Crystal & Space group & System & Functional & Remark & Result \\
\hline
m-HfO₂ & - & defect pair of Lu replacing Hf and Nb replacing Hf, charge -1, spin 1/2, about C1 symmetry, nucleus: Nb with 7 O at 2.00 to 2.27 Å, part of the defect and with the most spin & DD-PBE0 on HSE06 geometries & - & net spin on the atom (in its Voronoi cell) 0.762 electrons \\
diamond cubic Si & Fd-3m & Te on Si's site next to interstitial O, charge +1, spin 1/2, about Cs symmetry, nucleus: Si with 3 Si at 2.32 to 2.35 Å and 1 Te at 2.68 Å, with the most spin, mean of 2 alike & HSE06 & probably depends on the cell's size & net spin on the atom (in its Voronoi cell) 0.122 electrons; net s spin on the atom (in its PAW sphere) 0.004 electrons; net p spin on the atom (in its PAW sphere) 0.042 electrons \\
bixbyite In₂O₃ & #206 & Ir replacing In, charge +3, spin 3/2, on the In site with 6 O at a mean 2.18 Å, about S6 symmetry, nucleus: In with 6 O at 2.09 to 2.38 Å, 3.4 Å from the atom with the most spin, mean of 6 alike & HSE06 & - & net spin on the atom (in its Voronoi cell) 0.007 electrons; net p spin on the atom (in its PAW sphere) 0.004 electrons; net d spin on the atom (in its PAW sphere) 0.004 electrons \\
monoclinic ZrO₂ & #14 & defect pair of N replacing O and Y replacing Zr, charge +3, spin 1/2, on the O site with 3 Zr at a mean 2.09 Å, about C1 symmetry, nucleus: Y with 6 O at 2.16 to 2.35 Å, part of the defect, 3.63 Å from the atom with the most spin & PBEsol on HSE06 geometries & - & net spin on the atom (in its Voronoi cell) 0.002 electrons \\
wurtzite ZnO & P63mc & S on O's site next to S on O's site, charge +1, spin 1/2, about Cs symmetry, nucleus: Zn with 2 O at 1.89 Å and 2 S at 2.27 Å, 2.27 Å from the atom with the most spin & HSE06 & this charge is never the stable one & net spin on the atom (in its Voronoi cell) 0.028 electrons; net s spin on the atom (in its PAW sphere) -0.005 electrons; net p spin on the atom (in its PAW sphere) 0.007 electrons; net d spin on the atom (in its PAW sphere) 0.023 electrons \\
Ge & - & interstitial H, at the measured lattice, charge 0, spin 1/2, about D3d symmetry, nucleus: Ge with 4 Ge at 2.45 Å, 6.95 Å from the atom with the most spin, mean of 6 alike & PBEsol on HSE06 geometries & this charge is never the stable one; probably depends on the cell's size & net spin on the atom (in its Voronoi cell) 0.004 electrons \\
4H-SiC & - & defect pair of a Si-on-C antisite defect and Ti replacing Si, 4H polytype, charge +1, spin 1/2, on the quasi-cubic site of C and the quasi-cubic site of Si, about C3v symmetry, nucleus: Si with 4 C at 1.84 to 1.98 Å and 1 Ti at 2.57 Å, 4.62 Å from the atom with the most spin, mean of 3 alike & DD-PBE0 on HSE06 geometries & - & net spin on the atom (in its Voronoi cell) 0.015 electrons \\
cubic Y₂O₃ & #206 & defect pair of Ca replacing Y and F replacing O, charge +1, spin 1/2, on the Y site with 6 O at a mean 2.28 Å, about C1 symmetry, nucleus: Y with 6 O at 2.22 to 2.31 Å, 2.31 Å from the atom with the most spin & DD-PBE0 on HSE06 geometries & - & net spin on the atom (in its Voronoi cell) -0.011 electrons \\
zinc blende Si₀.₅Ge₀.₅ & - & interstitial Mn, an ordered alloy, charge +1, spin 2, about C3v symmetry, nucleus: Ge with 4 Si at 2.40 Å, 4.8 Å from the atom with the most spin & PBEsol on HSE06 geometries & - & net spin on the atom (in its Voronoi cell) 0.004 electrons \\
β-Si₃N₄ & - & Rh replacing Si, charge -1, spin 1, about C1 symmetry, nucleus: Rh with 4 N at 1.91 to 2.05 Å, part of the defect and with the most spin & r2SCAN on HSE06 geometries & - & net spin on the atom (in its Voronoi cell) 1.221 electrons \\
zinc-blende GaAs & F-43m & Be on Ga's site next to O on As's site, charge -1, spin 1/2, about Cs symmetry, nucleus: Ga with 4 As at 2.45 to 2.46 Å, 4.05 Å from the atom with the most spin, mean of 2 alike & HSE06 & this charge is never the stable one & net spin on the atom (in its Voronoi cell) 0.026 electrons; net s spin on the atom (in its PAW sphere) 0.009 electrons; net p spin on the atom (in its PAW sphere) 0.011 electrons; net d spin on the atom (in its PAW sphere) 0.003 electrons \\
cubic diamond (C) & - & substitutional Sc, charge 0, spin 1/2, about Cs symmetry, nucleus: C with 4 C at 1.49 to 1.58 Å and 1 Sc at 2.45 Å, 1.49 Å from the atom with the most spin, mean of 4 alike & r2SCAN on HSE06 geometries & - & net spin on the atom (in its Voronoi cell) 0.001 electrons \\
hexagonal La₂O₃ & #164 & Zr replacing La, charge 0, spin 1/2, about Cs symmetry, nucleus: Zr with 5 O at 2.06 to 2.17 Å, part of the defect and with the most spin & PBEsol on HSE06 geometries & this charge is never the stable one & net spin on the atom (in its Voronoi cell) 0.252 electrons \\
ordered Hf₀.₅Zr₀.₅O₂ & #7 & defect pair of Al replacing Zr and Si replacing Hf, polar orthorhombic phase, Hf and Zr in alternate (001) planes, charge 0, spin 1/2, about C1 symmetry, nucleus: Si with 6 O at 1.74 to 1.86 Å, part of the defect, 1.79 Å from the atom with the most spin & r2SCAN on HSE06 geometries & a lower, rearranged state exists & net spin on the atom (in its Voronoi cell) -0.013 electrons \\
α-Al₂O₃ & #167 & defect pair of F replacing O and Hf replacing Al, charge -1, spin 1/2, about C1 symmetry, nucleus: F with 1 Al at 1.76 Å and 1 Hf at 2.11 Å, part of the defect, 2.11 Å from the atom with the most spin & PBEsol on HSE06 geometries & - & net spin on the atom (in its Voronoi cell) 0.068 electrons \\
HfSiO4 & I41/amd & B on Si's site next to Y on Hf's site, charge -1, spin 1/2, about Cs symmetry, nucleus: Hf with 8 O at 2.06 to 2.45 Å, 2.2 Å from the atom with the most spin & PBEsol on HSE06 geometries & - & net spin on the atom (in its Voronoi cell) 0.000 electrons \\
AlN & - & Os replacing Al, charge -1, spin 1, about C3v symmetry, nucleus: Os with 4 N at 2.11 to 2.17 Å, part of the defect and with the most spin & DD-PBE0 on HSE06 geometries & - & net spin on the atom (in its Voronoi cell) 1.331 electrons \\
quartz (SiO₂) & #154 & defect pair of B replacing Si and interstitial Li, charge +1, spin 1/2, about C1 symmetry, nucleus: Si with 4 O at 1.59 to 1.67 Å, 1.67 Å from the atom with the most spin & DD-PBE0 on HSE06 geometries & - & net spin on the atom (in its Voronoi cell) -0.007 electrons \\
GaP & - & defect pair of a missing P atom and interstitial H, charge -1, spin 1/2, about Cs symmetry, nucleus: P with 4 Ga at 2.35 to 2.39 Å, 2.39 Å from the atom with the most spin, mean of 2 alike & r2SCAN on HSE06 geometries & - & net spin on the atom (in its Voronoi cell) 0.053 electrons \\
tetragonal TiSrO₃ & - & Au replacing Ti, charge -2, spin 1/2, about C1 symmetry, nucleus: Ti with 6 O at 1.84 to 2.07 Å, 3.87 Å from the atom with the most spin & HSE06 & this charge is never the stable one; some of the distortion may be the host's own & net spin on the atom (in its Voronoi cell) 0.027 electrons; net s spin on the atom (in its PAW sphere) 0.002 electrons; net p spin on the atom (in its PAW sphere) 0.004 electrons; net d spin on the atom (in its PAW sphere) 0.028 electrons \\
orthorhombic Si₂N₂O & #36 & defect pair of B replacing Si and P replacing Si, charge -1, spin 1/2, about C1 symmetry, nucleus: P with 1 O at 1.65 Å and 3 N at 1.68 to 1.74 Å, part of the defect and with the most spin & HSE06 & this charge is never the stable one & net spin on the atom (in its Voronoi cell) 0.415 electrons; net s spin on the atom (in its PAW sphere) 0.072 electrons; net p spin on the atom (in its PAW sphere) 0.145 electrons; net d spin on the atom (in its PAW sphere) 0.069 electrons \\
rutile TiO₂ & - & W replacing Ti, charge 0, spin 1, about Cs symmetry, nucleus: W with 6 O at 1.87 to 1.99 Å, part of the defect, 3.61 Å from the atom with the most spin & HSE06 & - & net spin on the atom (in its Voronoi cell) 0.670 electrons; net s spin on the atom (in its PAW sphere) 0.056 electrons; net p spin on the atom (in its PAW sphere) 0.002 electrons; net d spin on the atom (in its PAW sphere) 0.662 electrons; net f spin on the atom (in its PAW sphere) 0.001 electrons \\
cassiterite (SnO₂) & - & Sc replacing Sn, charge +1, spin 1, about C2v symmetry, nucleus: Sn with 6 O at 2.04 to 2.07 Å, 4.73 Å from the atom with the most spin, mean of 2 alike & r2SCAN on HSE06 geometries & - & net spin on the atom (in its Voronoi cell) -0.001 electrons \\
InP & - & defect pair of Cd replacing In and Cd replacing In, charge -1, spin 1/2, about C2v symmetry, nucleus: In with 4 P at 2.52 to 2.57 Å, 2.52 Å from the atom with the most spin, mean of 2 alike & r2SCAN on HSE06 geometries & probably depends on the cell's size & net spin on the atom (in its Voronoi cell) -0.003 electrons \\